Calculated properties

r2SCAN with semicore states run on amorphous ternary oxide containing indium and gallium in a mole ratio of 2 to 1, In atom (bonded to 6 O at 2.09 to 2.39 Å), pristine structure from quench run 7 (remark: such values missed their lab check, which had only other elements; a learned potential made the glass) finished: ¹¹⁵In C_Q = 100 MHz
HSE06 on r2SCAN geometries run on amorphous ternary oxide containing indium and zinc in a mole ratio of 5 to 1, In atom (bonded to 6 O; 2.62 Å from the defect) at an O vacancy holding two H (charge +2; as one H on metal and a hydroxyl; the missing O was bonded to 3 In; nearest metals In at 2.0 Å, In at 2.1 Å, In at 2.3 Å, Zn at 3.4 Å and In at 3.6 Å) (remark: such values missed their lab check, which had only other elements; a learned potential made the glass) finished: ¹¹⁵In C_Q = -267 MHz
r2SCAN with semicore states run on amorphous oxide with a metal composition of In:Ga:Zn = 10:1:1, In atom (bonded to 6 O at 2.08 to 2.34 Å), pristine structure from quench run 6 (remark: such values missed their lab check, which had only other elements; a learned potential made the glass) finished: ¹¹⁵In C_Q = -233 MHz
r²SCAN run on amorphous oxide with a metal composition of In:Ga:Zn = 2:1:3, In atom (with a share of the trapped electrons; neighbours O at 2.07 and 2.07 Å; nearest metal Zn at 2.67 Å; 3.11 Å from the defect) at interstitial H (charge -1; as a hydroxyl; nearest metals Ga at 2.3 Å, In at 2.7 Å, Zn at 2.7 Å, In at 2.9 Å and In at 3.0 Å) (remark: such values missed their lab check, which had only other elements; a learned potential made the glass; the structure isn't a minimum in HSE06; it may ionize in a larger cell; metals trap two of the electrons, and in HSE06 such forms are almost never as stable as charge +1) finished: ¹¹⁵In C_Q = 543 MHz, η_Q = 0.53
r²SCAN run on amorphous oxide with a metal composition of In:Ga:Zn = 2:3:1, In atom (bonded to 5 O; 3.87 Å from the defect) at an O vacancy holding one H (charge -1; as H on metal; the missing O was bonded to 2 In, 1 Ga and 1 Zn; nearest metals In at 2.1 Å, Zn at 2.1 Å, Ga at 2.3 Å, In at 2.9 Å and Ga at 3.4 Å) (remark: such values missed their lab check, which had only other elements; a learned potential made the glass; it may ionize in a larger cell; metals trap two of the electrons, and in HSE06 such forms are almost never as stable as charge +1) finished: ¹¹⁵In C_Q = 194 MHz, η_Q = 0.27
r²SCAN run on amorphous In-Ga oxide (In:Ga = 1:2), In atom (bonded to 6 O; 3.27 Å from the defect) at interstitial H (charge +1; as a hydroxyl; nearest metals Ga at 2.3 Å, Ga at 2.4 Å, In at 2.5 Å, Ga at 3.0 Å and In at 3.0 Å) (remark: such values missed their lab check, which had only other elements; a learned potential made the glass) finished: ¹¹⁵In C_Q = -121 MHz, η_Q = 0.60
LAK on r2SCAN geometries run on amorphous In2O3, In atom (bonded to 5 O; to 6 O without the defect; 2.99 Å from the defect) at interstitial H (charge -1; as a hydroxyl; nearest metals In at 2.5 Å, In at 2.6 Å, In at 2.6 Å, In at 2.7 Å and In at 3.0 Å) (remark: such values missed their lab check, which had only other elements; a learned potential made the glass; it may ionize in a larger cell; metals trap two of the electrons, and in HSE06 such forms are almost never as stable as charge +1; includes a lasting rearrangement of the glass; the sign means little, as η is near 1) finished: ¹¹⁵In C_Q = 191 MHz
r²SCAN run on amorphous oxide with a metal composition of In:Ga:Zn = 3:1:1, In atom (bonded to 5 O and 1 H; to 6 O without the defect; 2.37 Å from the defect) at an O vacancy with one H 2.8 Å away (charge -1; as H on metal; the missing O was bonded to 3 In and 1 Ga; the metals nearest to the vacant site are Ga at 1.4 Å, In at 2.0 Å, In at 2.5 Å, In at 3.6 Å and Ga at 3.9 Å) (remark: such values missed their lab check, which had only other elements; a learned potential made the glass; metals trap two of the electrons, and in HSE06 such forms are almost never as stable as charge +1) finished: ¹¹⁵In C_Q = -227 MHz, η_Q = 0.64
r2SCAN with semicore states run on amorphous ternary oxide containing indium and zinc in a mole ratio of 2 to 1, In atom (bonded to 6 O at 2.12 to 2.47 Å), pristine structure from quench run 8 (remark: such values missed their lab check, which had only other elements; a learned potential made the glass) finished: ¹¹⁵In C_Q = 307 MHz
HSE06 on r2SCAN geometries run on amorphous oxide with a metal composition of In:Ga:Zn = 3:2:1, In atom (bonded to 6 O; 2.56 Å from the defect) at interstitial H (charge +1; as a hydroxyl; nearest metals Ga at 2.5 Å, In at 2.6 Å, Ga at 2.6 Å, In at 2.7 Å and In at 2.8 Å) (remark: such values missed their lab check, which had only other elements; a learned potential made the glass) finished: ¹¹⁵In C_Q = -115 MHz
HSE06 on r2SCAN geometries run on amorphous InGaZnO4, In atom (with a share of the trapped electrons; neighbours O at 2.16, 2.24, 2.25 and 2.54 Å; nearest metal In at 2.90 Å; 1.76 Å from the defect) at an O vacancy holding one H (charge -1; as H on metal; the missing O was bonded to 2 In and 1 Zn; nearest metals In at 1.8 Å, In at 1.9 Å, Zn at 2.2 Å, Ga at 2.8 Å and Ga at 3.0 Å) (remark: such values missed their lab check, which had only other elements; a learned potential made the glass; the structure isn't a minimum in HSE06; it may ionize in a larger cell; metals trap two of the electrons, and in HSE06 such forms are almost never as stable as charge +1) finished: ¹¹⁵In C_Q = 214 MHz, η_Q = 0.49
r²SCAN run on amorphous oxide with a metal composition of In:Ga:Zn = 4:1:1, In atom (bonded to 5 O; to 6 O without the defect; 2.84 Å from the defect) at an O vacancy (charge +2; the missing O was bonded to 3 In; nearest metals In at 2.3 Å, In at 2.4 Å, In at 2.8 Å, In at 3.6 Å and In at 3.6 Å) (remark: such values missed their lab check, which had only other elements; a learned potential made the glass; includes a lasting rearrangement of the glass) finished: ¹¹⁵In C_Q = -296 MHz, η_Q = 0.61
r2SCAN with semicore states run on amorphous ternary oxide containing indium and gallium in a mole ratio of 3 to 1, In atom (bonded to 6 O at 2.12 to 2.36 Å), pristine structure from quench run 5 (remark: such values missed their lab check, which had only other elements; a learned potential made the glass) finished: ¹¹⁵In C_Q = -169 MHz